formula	functional	remark	barrier to pass through the sheet from where it lands [eV]
single Cl atom on a pristine freestanding 1H-WSe2 monolayer	RPBE-D3(0) on r2SCAN+rVV10 geometries	r2SCAN+rVV10 missed the one such barrier measured; bonds of the sheet break open; new bonds form within the sheet; the atom probably desorbs more easily than it passes; partly strain, at r2SCAN+rVV10's lattice constant	7.02